DFT results

Formula	System	Theory	Remark	Result
pristine (010) facet of β-phase Ga2O3	surface Ga atom (bonded to 4 O; 0.4 Å below the surface's top heavy atom; one of 4 alike)	HSE06 ΔSCF on r2SCAN+rVV10 geometries	its lab check passed, but had no case like this; the surface is metastable, as it has a lower form	ΔBE(Ga 2p3/2) vs. the substrate peak 0.18 eV
CH2C(O)CHC(CH2)O adsorbed on Ru(0001) precovered with 3.9 CO per nm²	1.02 nm² cell	rev-vdW-DF2	-	Bader net charge Q_ads -0.96 e; work-function difference between the surface with and without the adsorbate -0.14 eV; ω_max of the adsorbate (harmonic) 3097 cm⁻¹
splitting of surface-bound CHCHCHCHCC into surface-bound CCHCHCHCC and one hydrogen adatom on the (001) face of beta-Mo2N terminated by molybdenum and nitrogen	-	optB88-vdW//rev-vdW-DF2	not checked against measurements	reaction energy E_rxn, non-interacting separate adsorbates -0.16 eV
the gas-phase dissociative electron attachment e⁻ + BMe2Et → BMe2⁻ + C2H5	-	r2SCAN-D4//ωB97X-D3(BJ)	not checked against measurements	0 K thermochemical threshold energy 4.03 eV
amorphous HfO2 surface with an OH density of 6.7 nm⁻²	dichlorobis(cyclopentadienyl)hafnium adsorbed on a full inhibitor layer of aniline (bound by aniline + OH* → C6H6N* + H2O; 4.2 per nm²), less one molecule per cell,, 1.19 nm² cell	HSE06-D3(BJ)//r2SCAN+rVV10	not checked against measurements; one patch of a glass that a learned potential made	molecular adsorption energy (negative if bound) -1.04 eV
normal spinel MgAl2O4	Cr_{Mg} center	HSE	less sure for a partly filled d or f shell; the host's gap may be too narrow; this method missed its lab check	(+2/+1) CTL above the VBM 2.29 eV; (+2/+1) CTL below the CBM 4.90 eV; (+1/0) CTL above the VBM 3.71 eV; (+1/0) CTL below the CBM 3.48 eV; (0/-1) CTL above the VBM 6.15 eV; (0/-1) CTL below the CBM 1.03 eV
reaction Al(CH3CH(CH3)O)(CH3)2* → Al(CH3CH(CH3)O)(CH3)* + CH3* on Al-terminated γ-TiAl(110)	-	RPBE//rev-vdW-DF2	the top lies below the separated reactants or products	activation barrier relative to the adsorbed reactant -0.01 eV; E_TS − E(gas-phase reactant) -0.75 eV
a-InGaZnO4 cooled at a rate of 3 × 10¹² K/s	Ga atom (bonded to 4 O at 1.82 to 1.94 Å), defect-free, quenched sample 1	r2SCAN with semicore states	such values missed their lab check; a learned potential made the glass	gallium-71 quadrupolar coupling C_Q 21.2 MHz
beta-Si3N4	P_{N} center, 6h N site, charge +1, 1 unpaired electron, no free-carrier scattering, 1e20 defects/cm³, averaged over directions	PBEsol (partly with r2SCAN force constants) + T-matrix and Boltzmann transport	the same calculation in r2SCAN missed its lab check on dopants that give free carriers; the defect's scattering is probably a little low; leaves out scattering by the defect's spin or reorientation; this method makes the pure crystal's conductivity far too high; rough, as an atom is too loosely held to be harmonic	κ_lat(200 K) 81.9 W/mK; κ_lat(400 K) 51.7 W/mK; κ_lat(600 K) 38.4 W/mK
a shorted capacitor of polar (Pca21) ZrO2 (111) between Ni(111) electrodes	6 cation planes thick, fcc Ni strained to fit the film, abrupt single-domain model, polarization counted from cubic fluorite, at the interface that the polarization points away from	r2SCAN+rVV10	not checked against measurements	vertical distance between the outermost film cations and the electrode's surface plane 2.72 Å; buckling of the first electrode layer 0.37 Å; areal Bader charge density of the nearer half of the electrode 1.45 e/nm²; mean magnetic moment in the electrode's first plane 0.75 μB; mean Bader charge on the outermost oxygen atoms of the film -1.27 e; max. height of film O above the film's terminating cation layer 1.28 Å
transition state of the gas-phase ligand exchange Ru(Me-amd)2(CO)2 + AlH3 → RuH(Me-amd)(CO)2 + AlH2(Me-amd)	singlet path, step 1 of 2; Me-amd: N,N'-dimethylacetamidinate	ωB97X-D3(BJ)	-	imaginary frequency ν‡ (absolute value) 200 cm⁻¹; internuclear distance R(Ru–Al) of the additional bond between the two reactant fragments 3.13 Å; Mayer bond order of the additional Ru–Al bond between the two reactants 0.12; sum of Hirshfeld charges on the atoms of the first reactant 0.34 e
the reaction RhCl2* → RhCl* + Cl* on Rh(111)	-	rev-vdW-DF2	this method missed its lab check	activation barrier relative to the adsorbed reactant 0.32 eV